First-principles data

According to PBE0-D3(BJ), gaseous BiBr (remark: spin-orbit coupling is treated only roughly) has an interatomic distance between the central bismuth atom and the bromine atom of the ligand of 2.574 Å, an IAO charge on the central Bi of 0.30 e and a Q_Bader of the central Bi of 0.47 e.